Calculated properties

r2SCAN+rVV10 gives a surface Hf atom (bonded to 6 O, and to Br of the adsorbate; 1.8 Å below the adsorbate-free surface's top heavy atom) beside the adsorbed product of the step O-HfBr3* + H2O → O-HfBr2(OH)* + HBr (earlier: HfBr4 binds at O-H and loses Br as HBr) on HfO2(-111) (monoclinic, hydroxylated, 2.3 terminal OH nm⁻² + 2.3 bridging OH nm⁻²) (coverage = 0.76/nm2) (remark: the product may have lower forms) a shortest bond length Hf-O of 2.05 Å, a longest bond length Hf-O of 2.27 Å and a bond length Hf-Br (to the adsorbate) of 2.92 Å.